Computed values

Within LDA, AgGaS2 (silver gallium sulfide) (P3m1, trigonal) (under uniaxial strain of +3% in the [11-20] direction) (remark: doubtful) is found to have a hole mass (harmonic mean over directions) of 0.538 m_e.

Within LDA, CsCaSbCl6 (P312, trigonal) (+0.5% (0001) biaxial strain) (remark: doubtful: it relaxed to a cell whose proportions differ from the given one's by over 8%) is found to have a theoretical band gap of 3.1 eV.

Within SCAN+rVV10, the Ca-La-Au-Cd compound CaLaAuCd (F-43m, cubic) (with the lattice vectors of CaLaAuZn) is found to have a density of states within about 0.2 eV of the Fermi level of 0.608 states/eV per atom and a mean Fermi velocity of 4.876 10⁵ m/s.

Within PBEsol, Pt5Cu7 (Cm) (+3% biaxial strain in the (001) plane, other dimensions held) is found to have a density of states within about 0.4 eV of the Fermi level of 0.694 states/eV per atom, an energy relative to the unstrained cell of 28.83 meV/atom and a mean in-plane stress, positive in tension of 11.25 GPa.

Within r2SCAN, LiIn2AsS2 (I-4m2, tetragonal) is found to have an energy of formation of -0.9 eV per atom.

MgCu2GeSe4 (I-42m, tetragonal) was studied in N12, where its mean electron mass equals 0.07 electron masses.

Mn2CoPb (F-43m) was studied in r2SCAN, where its bulk modulus equals 120 GPa.

the Hf-In compound Hf5In3 (Cmmm, orthorhombic) was studied in HSE06, where its volume equals 22 Å³ per atom.

Within PBEsol+SOC, GdNi2P2 (gadolinium nickel phosphide) (I4/mmm, tetragonal) (under uniaxial strain of -1.6% in the [100] direction) is found to have a density of states within about 0.2 eV of the Fermi level of 0.336 states/eV per atom, a largest spin moment on one atom of 6.705 μB and a largest orbital moment on one atom, in size of 0.055 μB.

MgCdGe (magnesium cadmium germanide) (F-43m, cubic) was studied in PBEsol (remark: without LO-TO splitting), where its top optical phonon equals 207 cm⁻¹.

Within PBEsol, Au8Zn2Al (C2/m) is found to have a density of states within about 0.4 eV of the Fermi level of 0.269 states/eV per atom, a shear modulus (Hill average) of 26.27 GPa, a Young's modulus (Hill average) of 74.37 GPa, a Poisson's ratio (Hill average) of 0.416, a longitudinal speed of sound in a polycrystal of 3.360 km/s and a transverse speed of sound in a polycrystal of 1.277 km/s.

K2AgAuSe2 (C2/m) was studied in PBEsol, where its volume equals 29 Å³ per atom.

Within HISS, the Cu-Co-Ni compound CuCo3Ni2 (Amm2, orthorhombic) is found to have a net moment of 1.3 μB per atom.

C10H4Cl2N2S (P-1, triclinic) (pressure: 3 GPa) was studied in LDA (remark: doubtful), where its mean electron mass equals 1.85 electron masses.

Cs2KVBr6 (cesium potassium vanadium bromide) (Fm-3m, cubic) was studied in PBEsol, where its spin polarisation near the Fermi level equals 100 % and its largest spin moment on one atom equals 1.865 μB.

Sn3S2Se (C2/c, monoclinic) was studied in PBEsol, where its volume equals 25 Å³ per atom.

Within LDA, Mo2FeGaN (P4/mmm) is found to have a density of states within about 0.2 eV of the Fermi level of 0.655 states/eV per atom, a spin polarisation near the Fermi level of -26.39 % and a largest spin moment on one atom of 1.349 μB.

Within vdW-DF-cx, CdCN2 (cadmium cyanamide) (R-3m, rhombohedral) is found to have a mean electron mass of 0.68 electron masses.

Within r2SCAN, HfTa2TiO8 (hafnium tantalum titanium oxide) (P2/m, monoclinic) is found to have a volume of 12 Å³ per atom.

Within LDA, thortveitite-type copper pyroarsenate (under uniaxial strain of +1.6% in the [001] direction) (remark: doubtful: the run may have ended in a false, metastable or unconverged electronic or spin state) is found to have a net moment of 0.0 μB per atom.

the Fe-Ag-Co-Ni compound Fe3Ag5CoNi (Pm, monoclinic) was studied in PBEsol+DMFT, where its largest lasting moment of a d shell in the paramagnet equals 2.673 μB and its largest instantaneous moment of a d shell equals 2.802 μB.

Within PBEsol, the Sc-Rh-Ag compound Sc5RhAg4 (P4/mmm, tetragonal) is found to have an energy of formation of -0.4 eV per atom.

Ta4V2MnFe (P4/mmm) was studied in r2SCAN, where its net moment equals 0.0 μB per atom.

Within vdW-DF3-opt1, fcc argon (pressure: 1.5 GPa) is found to have a volume of 28 Å³ per atom.